Calculated properties

Calculations on tetragonal Sr2Mg3ZnGe4 (space group P-4m2) with r2SCAN yield a mean atomic volume of 22.5 Å³/atom.